Calculated properties

K4NiPdTe4 (potassium nickel palladium telluride) (#12) by r2SCAN -> mean distance from Pd to its 4 nearest neighbours 2.665 Å, mean distance from Ni to its 4 nearest neighbours 2.544 Å